AlSb (F-43m) with Te on 3.12% of the Sb sites (5.4×10²⁰ cm⁻³), periodic array of neutral dopants, at the undoped r2SCAN+rVV10 lattice, no spin-orbit coupling by HSE06 on r2SCAN geometries (remark: not checked against measurements) => Fermi level above the conduction band edge (undoped host with as many electrons in rigid bands) 0.184 eV, density of states at the Fermi level (undoped host with as many electrons in rigid bands) 4.6e+21 per eV per cm³
CH3CH2CH* → CH3CH2C* + H*, Al/Cu-terminated θ-CuAl2(101) by harmonic transition-state theory on rev-vdW-DF2 (remark: this method missed its lab check on barriers) => log10 of the forward rate constant in s⁻¹ (200 °C) 1.8, log10 of the forward rate constant in s⁻¹ (300 °C) 3.7, log10 of the forward rate constant in s⁻¹ (400 °C) 5.1, log10 of the backward rate constant in s⁻¹ (300 °C, per site at unit coverages) 6.6
the gas-phase ion-pair formation e⁻ + CoCp(CO)(NCMe) → CoCp(CO)⁻ + MeCN⁺ + e⁻, NCMe: acetonitrile by B2GP-PLYP-D3(BJ)//ωB97X-D3(BJ) (remark: not checked against measurements; the double hybrid and the other functionals disagree; a ground state's spin is unsure) => thermochemical threshold energy at 0 K 12.97 eV
Sn→Al substitution (Sn in place of Al) at the Σ3 (111)[1-10] symmetric tilt GB in CsCl-structure RuAl, solute coverage of one atom per 0.62 nm² by r2SCAN meta-GGA (remark: not checked against measurements) => segregation energy from a substitutional site in bulk RuAl (negative if bound) (most stable site) -0.29 eV
InP, Ni_{i}, net charge +1, 1 unpaired e⁻, 1E20 defects/cc, free-carrier scattering omitted by HSE06 (partly with r2SCAN force constants) + T-matrix and Boltzmann transport (remark: the same calculation in r2SCAN missed its lab check on dopants that give free carriers; the defect's scattering is probably a little low; leaves out scattering by the defect's spin or reorientation; from a small supercell, whose images affect the defect strongly) => mean phonon-defect scattering rate from the force-constant change alone (0.5 THz) 0.018 ns⁻¹, mean phonon-defect scattering rate from the force-constant change alone (1 THz) 0.65 ns⁻¹, mean phonon-defect scattering rate from the force-constant change alone (1.5 THz) 19 ns⁻¹, mean phonon-defect scattering rate from the force-constant change alone (2 THz) 49 ns⁻¹, mean phonon-defect scattering rate from the force-constant change alone (3 THz) 40 ns⁻¹
sulfur atom adsorbed on the (110) surface of tantalum, 1.6 S/nm², most stable site by RPBE on rescaled rev-vdW-DF2 geometries (remark: the same calculation in rev-vdW-DF2 missed its lab check on pure metals) => adsorption energy (S taken from gaseous H2S minus H2, negative if exothermic) -3.02 eV
Pt2Al3 (P-3m1), free-standing 0.49 nm diameter [2-1-10] nanowire, 5 atoms per repeat, as Al3Pt2, 300 K, current along the wire by PBEsol + non-self-consistent spin-orbit coupling on rescaled r2SCAN geometries (remark: not checked against measurements; partly reconstructed from the ideal cut) => ballistic conductance 3.00 G₀, ballistic conductance per cross-sectional area 1.23 ×10¹⁵ S/m², ratio to the bulk's ballistic conductance per area 2.58, ratio to the bulk's conductivity (at the same constant relaxation time) 2.75
rutile TiO2, Mo_{Ti}, net spin moment: 0 μB for charge +2, 1 μB for charge +1 by r2SCAN meta-GGA (remark: depends on the cell's size; the host also self-traps holes; such energies were too low in their lab check) => vertical emission energy if radiative (hole capture at charge +1) 0.78 eV
free-standing (101) slab of monoclinic (P21/c) HfO2 with 8 cation layers, each surface carrying 3 added H2O per 41 Å² by r2SCAN+rVV10 (remark: the same calculation in HSE06 missed its lab check; sensitive to the arrangement of H; the k-mesh can miss a band edge) => ionisation energy (from the bulk band edge, mean of both faces) 6.08 eV
adsorbed Mo monomer on the clean (0001) surface of beta-Si3N4 by HSE06//r2SCAN+rVV10 (remark: the same calculation in r2SCAN+rVV10 missed its lab check on barriers; the surface is metastable, as it has a lower form) => hopping diffusion barrier in the easiest direction 2.636 eV
individual Mn adatom at the Pt(111) B-step with triangular microfacets by DFT (PBEsol) => distance to the nearest Pt atom (at the step's foot) 2.49 Å, Bader charge (at the step's foot) 0.87 e, magnitude of its Hirshfeld spin moment (at the step's foot) 4.18 μB
bare, unpassivated (110) GaAs, Cl atom (in Cl5Si2; bonded to Si; one of 5 alike) of reacted Si2Cl6 (split into Cl5Si2 (on As) and Cl (on Ga)), surface coverage 0.74 nm⁻² by HSE06 ΔSCF on r2SCAN+rVV10 geometries (remark: not checked against measurements; other products may be lower) => core-level Cl 2p3/2 binding-energy shift (relative to Cl bonded to Si in gaseous Si2Cl6) -1.30 eV
4H-SiC(0001), with one OH on each top Si atom, gain peak (mostly the bend of OH bonded to Hf and Si) in the infrared difference spectrum (after less before, reacting groups only, field normal to the surface, 20 cm-1 line width) of the step O-H* + Hf(NMe2)4 → O-Hf(NMe2)3* + HNMe2, 1.0 nm² cell by r2SCAN+rVV10 (remark: not checked against measurements; an idealized termination; the product may have lower forms) => infrared intensity gained (per cell, as that of one line of the same height) 76 km/mol
amorphous In-Ga-Zn oxide (In:Ga:Zn = 10:1:1), Ga atom (bonded to 5 O; 3.90 Å from the defect) at an O vacancy with one H 2.7 Å away (charge -1; as H on metal; the missing O was bonded to 3 In; the metals nearest to the vacant site are Ga at 1.6 Å, In at 2.1 Å, In at 2.1 Å, In at 2.2 Å and In at 3.9 Å) by r2SCAN meta-GGA (remark: not checked against measurements; a learned potential made the glass; it may ionize in a larger cell; metals trap two of the electrons, and in HSE06 such forms are almost never as stable as charge +1; without the cell's charged background, about 0.2 eV higher per unit of positive charge; with the core hole its sign may differ) => initial-state Ga 1s binding-energy shift (relative to its element's mean in the defect-free film) 0.10 eV, initial-state Ga 1s binding-energy shift (relative to the same atom without the defect) 0.11 eV
amorphous phase of In-Ga-Zn-O with 5:1:6 cation stoichiometry, O atom (bonded to 1 In and 3 Zn; 3.48 Å from the defect) at an O vacancy (charge +2; the missing O was bonded to 1 In, 1 Ga and 2 Zn; nearest metals Zn at 1.9 Å, Zn at 2.2 Å, Ga at 2.4 Å, In at 2.6 Å and Zn at 3.1 Å) by HSE06 on r2SCAN geometries (remark: such values missed their lab check; a learned potential made the glass) => quadrupole coupling C_Q of ¹⁷O 1.36 MHz
amorphous phase of In-Ga-Zn-O with 1:1:4 cation stoichiometry, O atom (bonded to 1 In and 3 Zn at 1.96 to 2.19 Å), pristine structure from quench run 5 by LAK on r2SCAN geometries (remark: such values missed their lab check; a learned potential made the glass) => quadrupole coupling C_Q of ¹⁷O -1.84 MHz
the reaction Ir(C2H4)2(acac)* → Ir(CH3C(O)CC(CH3)O)(C2H4)2* + H* on Ir(111) precovered with 15.5 Zn per nm², 1.61 nm² cell, acac: acetylacetonate by harmonic transition-state theory on RPBE//rev-vdW-DF2 (remark: the barrier may be far too high, as the path may not begin at the reactant's lowest pose; may be too fast, as any rise to the separated fragments isn't counted; the reactant is unbound in this method, so this means little) => log10 of the forward rate constant in s⁻¹ (200 °C) -13.6, log10 of the forward rate constant in s⁻¹ (300 °C) -9.1, log10 of the forward rate constant in s⁻¹ (400 °C) -5.9
the reaction SiHCl3* → SiHCl2* + Cl* on Si-terminated CoSi2(111) precovered with 3.4 (EtCp) per nm², 1.49 nm² cell by rev-vdW-DF2 (remark: the layer has a lower arrangement that the search missed; the barrier may be too high, as the path starts above the reactants' lowest state; the barrier may be too low, as DFT didn't follow the whole path) => Si-Cl distance in the transition state (breaking bond) 2.94 Å, magnitude of the transition state's imaginary frequency (rigid slab) 92 cm-1, net Bader charge on the adsorbate in the transition state -0.73 e, zero-point correction to the forward barrier -0.07 eV
amorphous SiO2 with 1.4 free OH per nm², ligand transfer O* + BBr3 → O-BBr2* + Br*, which hands Br to a top Si atom (originally bonded to 4 O), 1.45 nm² cell by transition-state theory on HSE06-D3(BJ)//r2SCAN+rVV10 (remark: not checked against measurements; one patch of a glass that a learned potential made; the site is in a strained three-membered ring; the surface is metastable, as it has a lower form) => log10 of the rate of crossing the barrier in s⁻¹ (from the gas at 1 Torr, per free site, 150 °C) 3.5, log10 of the rate of crossing the barrier in s⁻¹ (from the gas at 1 Torr, per free site, 250 °C) 3.0, log10 of the rate of crossing the barrier in s⁻¹ (from the gas at 1 Torr, per free site, 350 °C) 2.7, log10 of the rate constant of crossing the barrier in s⁻¹ (from the adsorbed state, 150 °C) 8.9, log10 of the rate constant of crossing the barrier in s⁻¹ (from the adsorbed state, 250 °C) 9.6, log10 of the rate constant of crossing the barrier in s⁻¹ (from the adsorbed state, 350 °C) 10.1
amorphous Ga-Zn oxide (Ga:Zn = 2:1), O atom (bonded to 2 Ga and 1 Zn; 3.53 Å from the defect) at interstitial H (charge -1; as a hydroxyl; nearest metals Ga at 2.4 Å, Zn at 2.4 Å, Zn at 2.5 Å, Ga at 3.0 Å and Ga at 3.4 Å) by LAK on r2SCAN geometries (remark: such values missed their lab check; a learned potential made the glass; metals trap two of the electrons; includes a lasting rearrangement of the glass) => quadrupole coupling C_Q of ¹⁷O 5.84 MHz
NiCl2* → NiCl* + Cl* on the Ni-terminated δ-Ni2Si(100) surface (b < a < c setting) with 11.5 H/nm² preadsorbed, in-plane cell area 1.05 nm² by harmonic transition-state theory on optB88-vdW//rev-vdW-DF2 (remark: the same calculation in rev-vdW-DF2 missed its lab check on clean surfaces' barriers; the layer rearranges into a higher form than its reference, and a lower one may exist) => log10 of the backward rate constant in s⁻¹ (300 °C, per site at unit coverages) 5.4
B–hfac bond cleavage on Rh(100) (BOC(CF3)(CHC(CF3)(O))* → hfac* + B*), hfac: hexafluoroacetylacetonate by harmonic transition-state theory on optB88-vdW//rev-vdW-DF2 (remark: the same calculation in rev-vdW-DF2 missed its lab check on barriers) => log10 of the forward rate constant in s⁻¹ (200 °C) 1.8, log10 of the forward rate constant in s⁻¹ (300 °C) 3.8, log10 of the forward rate constant in s⁻¹ (400 °C) 5.2, log10 of the backward rate constant in s⁻¹ (300 °C, per site at unit coverages) 4.8
the aqueous oxidation of the Si-Si bond of Si(OH)3-SiH2PH2 (a cluster model of phosphorus-doped silicon) by peracetic acid, 3 further explicit waters, etchant at 1 mol/L, multistep oxidation by LC-ωPBE-D3(BJ)/SMD//B3LYP-D4 (remark: this method missed its lab check) => Gibbs energy of the reactant complex relative to the separated reactants (25 °C) 16.2 kJ/mol, Gibbs energy of the first transition state relative to the separated reactants (Si-O forms and H transfer, 25 °C) 76.6 kJ/mol, Gibbs energy of the first intermediate relative to the separated reactants (adduct, 25 °C) 68.1 kJ/mol, Gibbs energy of the second intermediate relative to the separated reactants (adduct, 25 °C) 49.3 kJ/mol, Gibbs energy of the third transition state relative to the separated reactants (Si-O forms, Si-Si breaks, O-O breaks and H transfer, 25 °C) 89.3 kJ/mol, Gibbs energy of the product complex relative to the separated reactants (25 °C) -527.9 kJ/mol
gaseous Sc(NH2)(OiPr)2⁻, doublet, anion of: amidodiisopropoxoscandium by ωB97X-D3(BJ) => Hirshfeld charge on the Sc atom 0.14 e, Hirshfeld charge on the amido ligand -0.35 e, Hirshfeld charge on each isopropoxo ligand -0.40 e, Hirshfeld spin population on the Sc atom 0.90, Hirshfeld spin population on the amido ligand 0.02, Hirshfeld spin population on each isopropoxo ligand 0.04
amorphous In-Ga-O with In:Ga = 3:1, O atom (bonded to 3 In; 3.00 Å from the defect) at an O vacancy with one H 2.3 Å away (charge -1; as H on metal; the missing O was bonded to 3 In; the metals nearest to the vacant site are In at 1.3 Å, In at 2.0 Å, In at 2.5 Å, In at 3.7 Å and In at 3.8 Å) by HSE06 on r2SCAN geometries (remark: such values missed their lab check; a learned potential made the glass; the structure isn't a minimum in HSE06; it may ionize in a larger cell; metals trap two of the electrons, and in HSE06 such forms are almost never as stable as charge +1) => quadrupole coupling C_Q of ¹⁷O 5.96 MHz
Si2N2O (Cmc21), C on N's site next to C on N's site, charge -1, spin 1/2, about C1 symmetry, nucleus: C with 3 Si at 1.78 to 1.80 Å, part of the defect and with the most spin by DD-PBE0 on HSE06 geometries => isotropic ¹³C hyperfine coupling a 48.7 MHz, axial ¹³C hyperfine coupling b (A∥ = a + 2b) 59.1 MHz, net spin on the atom (in its Voronoi cell) 0.684 electrons
bare α-Al2O3 (0001) substrate, F atom (bonded to C; one of 2 alike) of intact adsorbed CF2, surface coverage 0.73 nm⁻² by r2SCAN on r2SCAN+rVV10 geometries (remark: at best metastable, as a reacted form is lower) => Bader charge of F (ground state) -0.67 e
(Y, F) co-substituted perovskite SrZrO3 (1 Y on Zr sites and 1 F on O sites per 8 formula units), lowest-energy config. found, stress = 0, SG P1, pseudocubic a ≤ b ≤ c by DFT (PBEsol) (remark: not checked against measurements; includes local shifts around the defects) => mean polar displacement of Zr along a 0.016 Å, mean polar displacement of Zr along b 0.002 Å, mean polar displacement of Zr along c 0.007 Å
ZrHfO4 (Pc), (W_{Hf}–V_{Hf}) defect complex, polar orthorhombic phase, Hf and Zr in alternate (001) planes, charge -3, spin 1/2, about C1 symmetry, nucleus: O with 1 W at 1.82 Å and 1 Zr at 2.13 Å, 1.82 Å from the atom with the most spin by HSE06 hybrid DFT => isotropic ¹⁷O hyperfine coupling a -0.79 MHz, axial ¹⁷O hyperfine coupling b (A∥ = a + 2b) -13.0 MHz, quadrupole coupling eQVzz/h of ¹⁷O 3.23 MHz, field-gradient asymmetry η 0.22, net spin on the atom (in its Voronoi cell) 0.066 electrons, net p spin on the atom (in its PAW sphere) 0.031 electrons
Sr-substituted polar orthorhombic ZrO2 with Sr on 3.12% of cation sites, having compensating vacancies on 1.56% and uncompensated vacancies on 3.12% of its O sites, stress-free cell, one SQS of composition Zr31SrO61, uniform +P to -P reversal, polar ↔ spacer layers by HSE06 on r2SCAN+rVV10 geometries => theoretical band gap (at the transition state) 1.90 eV
polar tetragonal (P4mm) PbZr0.5Ti0.5O3(001) slab between the (001) faces of two short-circuited palladium electrodes, 17 cation planes thick, ending in (Zr,Ti)O2, ordered alloy, fcc Pd strained to fit the film, abrupt single-domain model, planes counted from the interface that the polarization points away from by r2SCAN+rVV10 (remark: not checked against measurements) => out-of-plane polar cation-anion offset in cation plane 1 0.30 Å, out-of-plane polar cation-anion offset in cation plane 2 0.38 Å, out-of-plane polar cation-anion offset in cation plane 3 0.32 Å, out-of-plane polar cation-anion offset in cation plane 4 0.43 Å, out-of-plane polar cation-anion offset in cation plane 5 0.32 Å, out-of-plane polar cation-anion offset in cation plane 6 0.43 Å
t-phase HfO2 (P42/nmc) doped with 6.25% Al (cation-site basis) and 3.12% H (anion-site basis), zero stress, one Hf30Al2O62H2 special quasirandom structure (SQS) by HSE06 on r2SCAN+rVV10 geometries (remark: not checked against measurements) => highest filled level relative to the polar Pca21 phase's (aligned at the anions) -0.01 eV, lowest empty level relative to the polar Pca21 phase's (aligned at the anions) 0.31 eV